Simulation summary

According to PBE, the Y2O3(0001) surface (R-3c) (7.6 Å film) has a calculated VBM–CBM gap of 2.6 eV. When bulk Y2O3 (cubic, Ia-3) is measured, the band gap is 5.6 eV.

According to PET-OMat-S (machine-learned potential), the HfMg(11-20) surface (P-6m2) (7.6 Å film) has a surface formation energy of 1.2 J m-2.

According to vdW-DF-C09, a neutral vacant oxygen site (site 3 of 3) in a sheet of H2Al2SO3 (32-atom cell) (remark: doubtful) has an E_vac − E_CBM of 0.6 eV.

According to PBEsol, a (001)-oriented slab of Ca2CuO3 (about 12 Å thick, with Sr for the outermost Ca) has a mean nearest-neighbour distance of 2.083 angstrom, an out-of-plane distance between the outermost atoms of 10.02 angstrom and a nearest-neighbor distance between a substituted site and the rest of the film of 2.490 angstrom.